Computed values

V<sub>3</sub>Cr<sub>3</sub>GeSi (Ia-3, no. 206) | DFT (PBEsol) | atomic volume: 12 Å³/atom
Ag<sub>2</sub>Bi<sub>4</sub>WO<sub>10</sub> (silver bismuth tungsten oxide) (Pc, no. 7) | optB86b-vdW | atomic volume: 15 Å³/atom
Ca<sub>3</sub>LaTaV<sub>2</sub>WO<sub>12</sub> (P2<sub>1</sub>, no. 4) | r2SCAN+U | atomic volume: 12 Å³/atom
Sc<sub>6</sub>O<sub>4</sub>Se<sub>5</sub> (C2/m, no. 12) | r2SCAN+rVV10 | atomic volume: 17 Å³/atom
KAuGe (potassium gold germanide) (P2<sub>1</sub>3, no. 198) | DFT (r2SCAN) | atomic volume: 27 Å³/atom
Re2SiO6 (P-31m) | DFT (r2SCAN) | atomic volume: 9 Å³/atom
B<sub>7</sub>O<sub>6</sub>N<sub>3</sub> (Cm, no. 8) | r2SCAN+rVV10 | atomic volume: 9 Å³/atom
KInGaAlS4 (C2/c) | HSEsol | atomic volume: 24 Å³/atom
intermetallic VReOs<sub>6</sub> (P-6m2, no. 187) | DFT (PBEsol) | atomic volume: 14 Å³/atom
Sc<sub>3</sub>BN (R-3m, no. 166) | DFT (PBEsol) | atomic volume: 15 Å³/atom
La5GaSe4 (I4/m) | r2SCAN+rVV10 | atomic volume: 29 Å³/atom
Cs2TlSbTe3 (P213) | hybrid DFT (HSE06) | atomic volume: 46 Å³/atom
intermetallic ZrAg<sub>2</sub> (I4/mmm, no. 139) | DFT (r2SCAN) | atomic volume: 19 Å³/atom
Ca<sub>2</sub>LuInSe<sub>4</sub> (calcium lutetium indium selenide) (Cmmm, no. 65) | DFT (r2SCAN) | atomic volume: 27 Å³/atom
Li7Nb8O24 (P1) | DFT (r2SCAN) | atomic volume: 11 Å³/atom
ZrTi2N4 (Fd-3m) | r2SCANh | atomic volume: 12 Å³/atom